DFT results

Crystal, Symmetry, Case, Theory, Computed bandgap energy [eV]
Fe3Ir2Ni5, P3m1, -1.5% uniaxial strain along [0001], r2SCAN meta-GGA, 0.00
Pt3Al, Pm-3m, -, AM05, 0.00
ScC2, C2/c, -, HSE12s, 0.00
tetragonal PtRbCsH4, "I-4m2, tetragonal", -, HSE06 hybrid DFT, 3.54